First-principles data

Compound	Space group	Functional	Mean density of states in a window of roughly ±0.2 eV centred on EF [states/eV per atom]
Pd2Cu	P63/mmc	TPSS	1.064